BiSb$_3$S$_6$ (P2$_1$/m) | r²SCAN+rVV10 | hole effective mass along the b axis: 1.4 mₑ | hole eff. mass (7° from ab-plane normal): 1.7 mₑ | hole effective mass m$_h$* at 7° from [100]: 3.8 mₑ
TiTaC (P3m1) | r2SCAN | main component V$_{zz}$ of the EFG tensor at Ti: -0.95 ×10²¹ V/m² | η of the EFG at Ti: 0.00 | magnitude of the Ti quadrupole coupling constant: 5.70 MHz | Ti NQR frequency ν$_{NQR}$ (highest line): 1.22 MHz | main component V$_{zz}$ of the EFG tensor at Ta: 3.60 ×10²¹ V/m² | η of the EFG at Ta: 0.00
ScZrAg (Cmcm) | r2SCAN | mean atoms-in-molecules (AIM) basin volume for Sc: 12.9 Å³ | mean atoms-in-molecules (AIM) basin volume for Zr: 24.2 Å³ | mean atoms-in-molecules (AIM) basin volume for Ag: 26.2 Å³
Mg3AgBi (P21/m) | r2SCAN | G-modulus: 17.0 GPa | tensile modulus: 45.4 GPa | Poisson's ratio: 0.33 | D$_{calc}$: 5.52 g/cc | B: 44.5 GPa | elastic anisotropy index Aᵁ: 0.59
Fe$_3$Rh$_4$ (I4/mmm) | r2SCAN | ħω_p: 5.27 eV | v$_F$,rms: 5.35 ×10⁵ m/s | resistivity–mean free path product (ρλ): 11.7 ×10⁻¹⁶ Ω m² | minimum plasma frequency: 4.33 eV | largest principal plasma frequency: 5.68 eV | ρλ along the most favorable axis: 9.51 ×10⁻¹⁶ Ω m²
yttrium niobate (YNbO$_4$) (C2/m) | r2SCAN | b-axis electron effective mass: 0.81 mₑ | conduction-band effective mass at 19° from [101]: 1.5 mₑ | conduction-band effective mass at 17° from [10$\bar{1}$]: 2.8 mₑ
TbErI6 (C2) | r²SCAN+rVV10 | Er–I nearest-neighbor distance: 2.99 angstrom | Tb–I nearest-neighbor distance: 3.03 angstrom
PdP$_2$S$_6$ (C2) | r²SCAN+rVV10 | intralayer electron effective mass: 0.73 mₑ | conduction-band density-of-states effective mass: 1.5 mₑ | effective density of states in the conduction band at 300 K: 4.8e+19 per cm³ | energy offset of the second conduction band from the first: 0.31 eV | effective mass of holes: 1.5 mₑ | intralayer hole effective mass: 1.1 mₑ
Ag$_2$PdF$_8$ (C2/m) | r2SCAN | conduction-band density-of-states effective mass: 4.4 mₑ | effective density of states in the conduction band at 300 K: 2.3e+20 per cm³ | energy distance to the next-lowest conduction band with the same spin orientation: 0.09 eV | effective mass of holes: 4.6 mₑ | m$_h$* (DOS): 8.5 mₑ | N$_v$ at 300 K: 6.3e+20 per cm³
Mg$_2$PdPt$_6$ (P4$_2$/mnm) | r2SCAN | mean atoms-in-molecules (AIM) basin volume for Mg: 5.0 Å³ | mean atoms-in-molecules (AIM) basin volume for Pd: 16.9 Å³ | mean atoms-in-molecules (AIM) basin volume for Pt: 18.4 Å³
Mg2Ni3Sn3 (P63/mcm) | r2SCAN | Ni–Sn nearest-neighbor distance: 2.54 angstrom | Mg–Ni nearest-neighbor distance: 2.77 angstrom
ZrCrB (P4/nmm) | r2SCAN | hyperbolic bandwidth: 0.00 eV | mean imaginary part of the interband dielectric function from 800 to 2500 nm: 36
NaAgCa2Br6 (R3) | r²SCAN+rVV10 | mean atoms-in-molecules (AIM) basin volume for Na: 9.4 Å³ | mean atoms-in-molecules (AIM) basin volume for Ag: 20.7 Å³ | mean atoms-in-molecules (AIM) basin volume for Ca: 13.8 Å³ | mean atoms-in-molecules (AIM) basin volume for Br: 39.5 Å³
Ba$_2$Cu$_3$Ge$_5$ (Ibam) | r2SCAN | absorption cross section per unit volume of a small sphere in water from 400 to 700 nm: 16 μm²/μm³ | absorption cross section per unit volume of a small sphere in water from 700 to 1350 nm: 6.2 μm²/μm³
KNiFe(PO$_4$)$_2$ (P2$_1$/c) | r²SCAN+U | depth of the other spin channel's band edge below the valence band maximum: 0.09 eV | width of the fully spin-polarized energy window above the CBM: 1.50 eV
RbKSc2Br8 (R-3) | r²SCAN+rVV10 | mean atoms-in-molecules (AIM) basin volume for Rb: 32.7 Å³ | mean atoms-in-molecules (AIM) basin volume for K: 22.6 Å³ | mean atoms-in-molecules (AIM) basin volume for Sc: 11.9 Å³ | mean atoms-in-molecules (AIM) basin volume for Br: 44.5 Å³
K2CoCl2F4 (C2/m) | r²SCAN+U | separation of the two highest valence bands in the VBM spin channel: 0.00 eV
La$_3$IrAu (Cmcm) | r2SCAN | La–Ir nearest-neighbor distance: 2.86 angstrom | La–Au nearest-neighbor distance: 3.08 angstrom
Sr3Cu2In9 (Immm) | r2SCAN | density of states at the Fermi level: 0.34 per eV per atom
SrMg$_2$Ag (Cmcm) | r2SCAN | resistivity–mean free path product along the worst axis: 24.4 ×10⁻¹⁶ Ω m²
Sr$_2$Cu$_2$ThSe$_5$ (C2/m) | r²SCAN + SOC | SOC-induced valence-band spin splitting: 0.00 meV | coefficient α of the SOC-induced valence-band spin splitting: 0.00 eV Å | spin splitting of the conduction band: 0.00 meV | linear spin-splitting coefficient of the conduction band: 0.00 eV Å
Nb$_3$GaC$_2$ (P6$_3$/mmc) | r2SCAN | resistivity–mean free path product along the worst axis: 50.3 ×10⁻¹⁶ Ω m²
La$_2$GaAl$_3$ (Pmm2) | r2SCAN | G-modulus: 51.5 GPa | tensile modulus: 123 GPa | Poisson's ratio: 0.19 | D$_{calc}$: 4.70 g/cc | B: 64.0 GPa | elastic anisotropy index Aᵁ: 0.25
Sc3CrAl3Ge2 (P-62m) | r2SCAN | n(Sc 3d) per atom summed over filled states: 1.9 | occupied Sc 3d band centre relative to E$_F$: -2.08 eV | n(Cr 3d) per atom summed over filled states: 5.2 | occupied Cr 3d band centre relative to E$_F$: -2.01 eV | n(Al 3p) per atom summed over filled states: 2.3 | occupied Al 3p band centre relative to E$_F$: -3.50 eV